First-principles data

crystal; symmetry; system; theory; remark; result
CdLa3O; Pm-3m; +2% uniaxial strain along [110]; optB88-vdW; -; average volume per atom 26.4 Å3/atom
SnCu2; Fm-3m; -; PET-OMat-S (machine-learned potential); without LO-TO splitting; maximum zone-center phonon frequency (no LO-TO splitting) 185 cm-1
AlB; R-3m; on the lattice of MgB; LDA; -; "N(E) within ~0.2 eV of EF 0.217 states/eV per atom; mean Fermi speed 12.40 10⁵ m/s"
Ge5C3; Cm; +1% (001) biaxial strain; r2SCAN; -; "distance from C to its farthest first-shell neighbor 1.578 angstrom; lattice strain perpendicular to the (001) planes -0.667 %"